Calculated properties

LiRh3 (Imm2)
functional: r2SCAN+SOC + Boltzmann transport
remark: the same calculation in r2SCAN missed its lab check
electron-phonon resistivity at 295 K along [100]: 7.65 μΩ cm
b-axis phonon-limited resistivity at 295 K: 19.6 μΩ cm
c-axis phonon-limited resistivity at 295 K: 12.6 μΩ cm
average electrical resistivity over crystal directions at 295 K, phonon scattering only: 11.5 μΩ cm

YCoGe2 (Cmcm)
functional: r2SCAN+SOC + Boltzmann transport
remark: the same calculation in r2SCAN missed its lab check
electron-phonon resistivity at 295 K along [100]: 17.6 μΩ cm
b-axis phonon-limited resistivity at 295 K: 61.4 μΩ cm
c-axis phonon-limited resistivity at 295 K: 14.2 μΩ cm
average electrical resistivity over crystal directions at 295 K, phonon scattering only: 20.9 μΩ cm